formula & method & remark & energy change on segregation from the lowest-energy site in bulk Ir (negative if energetically favourable) [eV] \\
\hline
Si grain boundary diffusion along the Σ9 (221)[1$\bar{1}$0] symmetric tilt boundary in fcc Ir & r²SCAN & this method missed its lab check & -0.70 \\